DFT (r2SCAN) gives cleavage through a sheet of Zr on Al sites in the (111) plane of Al (Fm-3m) (3.63 Zr per nm² or 1 per 4 primitive cells of the plane, neutral cell, cut between atomic planes 2.30 Å apart, with Zr in the crystal before cleaving) (remark: estimated from the stress that remains) an expansion normal to the sheet of 0.25 Å.